Stillinger-Weber (force field) run on CdHgSeTe (R3m, No. 160), +3% biaxial strain in the (0001) plane finished: energy difference ΔE with respect to the unstrained lattice = 14.09 meV per atom, average in-plane stress (tensile positive) = 2.394 GPa
EAM (force field) run on CoFe14Ni (Cmmm, No. 65), -1.5% biaxial strain in the (001) plane finished: energy difference ΔE with respect to the unstrained lattice = 5.773 meV per atom, average in-plane stress (tensile positive) = -5.460 GPa
PET-OMAD-S (machine-learned potential) run on ordered In0.5Ga1.5O3 (R3, No. 146), -1% biaxial strain in the (0001) plane finished: energy difference ΔE with respect to the unstrained lattice = 2.582 meV per atom, average in-plane stress (tensile positive) = -4.086 GPa
GGA-PBEsol run on HgSTeZn (Pmm2, No. 25), +3% shear strain between [100] and [001] finished: energy difference ΔE with respect to the unstrained lattice = 1.973 meV per atom, tangential stress = 0.806 GPa
SevenNet-0 (machine-learned potential) run on ordered PtGe0.125Si0.875 (Pm, No. 6), +1.2% biaxial strain in the (001) plane finished: energy difference ΔE with respect to the unstrained lattice = 1.717 meV per atom, average in-plane stress (tensile positive) = 1.439 GPa
PET-OMat-S (machine-learned potential) run on Mo2N6TaW3 (P3m1, No. 156), +1.6% biaxial strain in the (0001) plane, other dimensions held finished: energy difference ΔE with respect to the unstrained lattice = 12.35 meV per atom, average in-plane stress (tensile positive) = 11.35 GPa
PET-MAD-S 1.6+D3(BJ) (machine-learned potential) run on ZrTiO4 (Pc), -0.75% uniaxial strain along [100] finished: energy difference ΔE with respect to the unstrained lattice = 0.489 meV per atom, applied uniaxial stress (σ > 0 for tension) = -1.919 GPa
PET-OMat-S (machine-learned potential) run on O4Se2Ti3 (C2, No. 5), -1.5% biaxial strain in the (001) plane finished: energy difference ΔE with respect to the unstrained lattice = 1.383 meV per atom, average in-plane stress (tensile positive) = -0.584 GPa
GGA-PBEsol run on coesite (silicon dioxide), +2.25% biaxial strain in the (001) plane, other dimensions held finished: energy difference ΔE with respect to the unstrained lattice = 7.565 meV per atom, average in-plane stress (tensile positive) = 5.047 GPa
GGA-PBEsol run on ordered Zr0.5Hf0.5O2 (P2_1/c, No. 14), -0.75% uniaxial strain along [001] finished: energy difference ΔE with respect to the unstrained lattice = 0.416 meV per atom, applied uniaxial stress (σ > 0 for tension) = -1.247 GPa
SevenNet-0 (machine-learned potential) run on Zn2SnGeO6 (R3), +1% biaxial strain in the (0001) plane finished: energy difference ΔE with respect to the unstrained lattice = 2.375 meV per atom, average in-plane stress (tensile positive) = 3.474 GPa
SevenNet-0 (machine-learned potential) run on AuGaAl (F-43m), +4.5% biaxial strain in the (001) plane finished: energy difference ΔE with respect to the unstrained lattice = 10.55 meV per atom, average in-plane stress (tensile positive) = 2.318 GPa